Calculated properties

Hf1 N4 Ti1 Zr2 in P3m1 | HSE06 | theoretical Eg: 0.00 eV
cesium nitrate (CsNO3) in R32 | r2SCAN (remark: without LO-TO splitting) | top zone-centre optical mode: 1394 cm-1
CsCl-type PdIn | r2SCAN+rVV10 | DOS near EF (about ±0.2 eV): 0.309 states/eV per atom | Fermi velocity averaged over the Fermi surface: 11.14 10⁵ m/s
RbLi2SbBr6 in R-3, -1.6% biaxial strain in the (0001) plane | HSE06 | strain along the (0001) plane normal: 1.058 %
Ag2ZnSiTe4 in I-4 | r2SCAN | directionally averaged hole effective mass (harmonic mean): 0.240 mₑ | highest Γ-point phonon frequency of the simulation cell: 333.5 cm-1
Sr2Au3Si in R-3m | optB88-vdW | DOS near EF (about ±0.2 eV): 0.372 states/eV per atom
Li2 O4 Pt1 Rb2 in C2/m | PBEsol | modulus of rigidity (Hill average): 40.18 GPa | Hill-averaged Young's modulus: 102.3 GPa | ν_VRH: 0.273 | longitudinal acoustic velocity (polycrystalline average): 4.488 km/s | transverse wave speed cT in a polycrystalline solid: 2.506 km/s
Au1 Ti1 Zn2 in P4/mmm | r2SCAN | lowest Γ-point phonon frequency excluding acoustic modes (imaginary reported as negative): 95.32 cm-1
Cd3 Pb1 S1 Se3 in Pmm2 | PBEsol | electron effective mass m*: 0.47 mₑ
Ag4 Ga1 In1 Zn2 in Cmmm, [001] axis strained uniaxially by +0.75% | PET-MAD-S 1.6 (machine-learned potential) | lowest Γ-point phonon frequency excluding acoustic modes (imaginary reported as negative): 33.80 cm-1
wurtzite GaP in P63mc, +1.5% biaxial strain in the (10-10) plane, other dimensions held | PBEsol (remark: doubtful) | static dielectric constant ε0: 12.7; vs experiment: unstrained GaP (cubic, F-43m): static permittivity = 11.1
Al2 In1 N4 Y1 in I-4 | HSE06 | lowest Γ-point phonon frequency excluding acoustic modes (imaginary reported as negative): 172.1 cm-1